Simulation summary

| compound | case | theory | remark | result |
|---|---|---|---|---|
| a shorted capacitor of monoclinic (P21/c) ZrO2 (001) between Si-ended CoSi2(001) electrodes | 8 cation planes thick, clamped to the polar phase's lattice, twofold axis a along the polar phase's long axis, fluorite-type CoSi2 strained to fit the film, abrupt single-domain model | RPBE on r2SCAN+rVV10 geometries | not checked against measurements | relative energy (same capacitor with a polar film = 0) -75 meV per formula unit; part of the energy relative to the polar capacitor that comes from the two interfaces and the field -0.04 J/m² |
| Ru(0001)/P21/c-ZrO<sub>2</sub>(001)/Ru(0001) heterostructure in short circuit | 8 cation planes thick, clamped to the polar phase's lattice, twofold axis a along the polar phase's long axis, hcp Ru strained to fit the film, abrupt single-domain model | LDA on r2SCAN+rVV10 geometries | not checked against measurements; the electrode is strained by up to 5.5% | relative energy (same capacitor with a polar film = 0) -30 meV per formula unit; part of the energy relative to the polar capacitor that comes from the two interfaces and the field 0.07 J/m² |
| a shorted capacitor of monoclinic (P21/c) HfO2 (001) between Si-ended CoSi2(001) electrodes | 8 cation planes thick, clamped to the polar phase's lattice, twofold axis a along the polar phase's long axis, fluorite-type CoSi2 strained to fit the film, abrupt single-domain model | r2SCAN+rVV10 | not checked against measurements; the electrode is strained by up to 5.6% | relative energy (same capacitor with a polar film = 0) -15 meV per formula unit; part of the energy relative to the polar capacitor that comes from the two interfaces and the field 0.24 J/m² |
| Mo(110)/P21/c-Hf<sub>0.5</sub>Zr<sub>0.5</sub>O<sub>2</sub>(001)/Mo(110) heterostructure in short circuit | 8 cation planes thick, ordered alloy, clamped to the polar phase's lattice, twofold axis a along the polar phase's long axis, bcc Mo strained to fit the film, abrupt single-domain model | PBEsol on r2SCAN+rVV10 geometries | not checked against measurements | relative energy (same capacitor with a polar film = 0) -22 meV per formula unit; part of the energy relative to the polar capacitor that comes from the two interfaces and the field 0.26 J/m² |
| Mo(110)/P21/c-HfO<sub>2</sub>(001)/Mo(110) heterostructure in short circuit | 8 cation planes thick, clamped to the polar phase's lattice, twofold axis a along the polar phase's long axis, bcc Mo strained to fit the film, abrupt single-domain model | RPBE on r2SCAN+rVV10 geometries | not checked against measurements | relative energy (same capacitor with a polar film = 0) -70 meV per formula unit; part of the energy relative to the polar capacitor that comes from the two interfaces and the field 0.07 J/m² |
| tetragonal P42/nmc ZrO<sub>2</sub> (100) film sandwiched between Mo(110) electrodes under short-circuit conditions | 8 cation planes thick, clamped to the polar phase's lattice, pseudocubic indices, fourfold axis in the plane along the polar phase's long axis, bcc Mo strained to fit the film, abrupt single-domain model | PBEsol with a finer k-mesh on r2SCAN+rVV10 geometries | not checked against measurements | relative energy (same capacitor with a polar film = 0) 30 meV per formula unit |